Computed values

Formula & Space group & Functional & Computed bandgap energy [eV] \\
\hline
Ti2WAl & Fm-3m & r²SCAN-L & 0.00 \\